Calculated properties

| Formula | Symmetry | System | Theory | Remark | Result |
|---|---|---|---|---|---|
| Lu₂ZnSi | P4/mmm, #123 | - | DFT (LDA) | - | average band velocity magnitude at EF 4.610 10⁵ m/s |
| CrNi₃ | Pmmm, #47 | ε_biax = +1% in the (001) plane | DFT-PBEsol | - | average band velocity magnitude at EF 2.441 10⁵ m/s; largest atomic spin magnetic moment 0.000 Bohr magnetons; strain energy per atom 2.753 meV per atom; mean in-plane stress σ∥ (positive = tensile) 4.721 GPa |
| WIrNi₂ | I4/mmm, #139 | - | DFT-HSE06 | - | average band velocity magnitude at EF 4.540 10⁵ m/s |
| TiSiC₂ | Pmm2, #25 | at the lattice parameters of PbSiC₂ | rev-vdW-DF2 | doubtful | average band velocity magnitude at EF 2.913 10⁵ m/s |